Within hybrid DFT (HSE06), Sc3SeS3 (I4132) is found to have a computed VBM–CBM gap of 0.00 eV.

orthorhombic InYS3 (Ama2) was studied in r2SCAN+rVV10, where its electron effective mass equals 0.63 mₑ.

Within DFT (r2SCAN), La6RhIr2N (R3) is found to have an electronic density of states N(EF) with SO coupling of 0.39 per eV per atom and a spin-orbit-corrected cohesive energy E_coh of 5.36 eV per atom.

Within DFT (r2SCAN), tetragonal InAgY4 (P4/mmm) is found to have a rigidity modulus of 27.9 GPa, a Young's modulus of 71.5 GPa, a Poisson ratio (ν) of 0.28, a density of 5.70 g/cm3, a K of 54.7 GPa and a universal anisotropy index A^U of 1.3.